DFT results

* α-quartz GeO2 (space group P3121), (0001) surface, 7.7 Å film: PBE ionization potential 8.21 eV
* Al2NP (space group P-4m2, no. 115), (100) face, 8.9 Å film: PBE ionization potential 4.77 eV
* Cd2SSe (space group R-3m, no. 166), (11-20) face, 4.0 Å film: r²SCAN ionization potential 5.59 eV
* orthorhombic PdS2 (space group Pbca), sheet, 1 layer: r²SCAN ionization potential 5.72 eV
* Y2Sc3N5 (yttrium scandium nitride) (space group Immm, no. 71), (010) face, 9.3 Å film: PBEsol ionization potential 3.34 eV
* BiSb3Te6, two-dimensional (2D) nanosheet: PBEsol+D3(BJ) ionization potential 5.06 eV
* layered hexagonal AlN, (11-20) face, 6.6 Å film: PBE ionization potential 4.89 eV [lab value: AlN (P63mc): ionisation energy 9.5 eV (air-exposed epitaxial film, unchanged after sputter and anneal, synchrotron ARUPS)]
* HfTiO4 (hafnium titanium oxide) (space group P-421m, no. 113), (001) face, 18.5 Å film: HSEsol ionization potential 6.01 eV
* zinc-blende AlP (space group F-43m, no. 216), (110) face, 7.7 Å film: PBEsol ionization potential 5.79 eV
* Ge3Si (space group P-4m2, no. 115), (100) face, 13.9 Å film, hydrogen-capped: HSE03 ionization potential 4.67 eV
* cubic Ag2O (space group Pn-3m, no. 224), (111) face, 8.2 Å film: PBEsol ionization potential 5.13 eV
* chalcopyrite BeSiAs2, (110) face, 3.8 Å film: HSE06@PBE ionization potential 6.00 eV
* SrZrO3 (strontium zirconium oxide) (space group Pnma, no. 62), (100) face, 11.8 Å film: HSE06 ionization potential 6.82 eV
* MgZn2S3 (magnesium zinc sulfide), thin (010)-oriented layer, about 12 Å thick ({110} on the underlying cubic axes): revPBE+D3(BJ) ionization potential 5.87 eV
* GaAs (gallium arsenide), (110) face, 4.0 Å film: PBE ionization potential 5.19 eV [lab value: ionisation energy 5.4 eV (single crystal, (110) face, cleaved surface, photoelectric yield spectra)]
* CsI (cesium iodide) (space group Fm-3m, no. 225), (001) face, 11.4 Å film: r²SCAN ionization potential 5.69 eV [lab value: CsI (Pm-3m): ionisation energy 6.45 eV (photoelectric threshold)]